compound, space group, case, theory, remark, vacancy trapping energy of interstitial argon neglecting zero-point energy (positive when trapping is favorable) [eV], "Ar–vacancy binding energy (relative to interstitial Ar, positive for attraction, with r2SCAN ZPE correction) [eV]"
Al3Ni2, P-3m1, "one Ar atom captured by the Al monovacancy, lowest inequivalent Al site, Ar nearest neighbours: 5 Al, 2 Ni, host Ni off its lattice sites", r²SCAN+rVV10 on rescaled r²SCAN geometries, not checked against measurements; includes the vacancy's move to another kind of site, 3.51, 3.52
Pd, Fm-3m, "Ar at a vacancy trap site, Ar adjacent to 12 Pd", r²SCAN+rVV10 on rescaled r²SCAN geometries, "not checked against measurements; run without spin, though r2SCAN would give the crystal moments; the small cell strains the interstitial, raising its energy", 5.31, 5.31
RuSi, Pm-3m, "one Ar atom captured by the Ru monovacancy, 8 Si and 6 Ru around the argon atom", RPBE on rescaled r²SCAN geometries, "not checked against measurements; the small cell strains the interstitial, raising its energy", 4.76, 4.77
Ti, P63/mmc, "Ar trapped at a vacancy, Ar next to 12 Ti", RPBE on rescaled r²SCAN geometries, not checked against measurements, 2.78, 2.81